DFT results

clean monoclinic HfO₂(1̄11) surface, surface Hf atom (bonded to 6 O, and to I of the adsorbate; 1.3 Å below the adsorbate-free surface's top heavy atom) beside reacted HI (split into I (on Hf) and H (on O)), adsorbed at an areal density of 0.76/nm²
functional: HSE06 ΔSCF on r2SCAN+rVV10 geometries
remark: its lab check passed, but had no case like this; its calibration, in a metal, may not carry over; other products may be lower; less sure for a transition metal in a compound
core-level Hf 4f7/2 binding energy (from the vacuum level of the adsorbate-free surface, calibrated to one measured line): 21.56 eV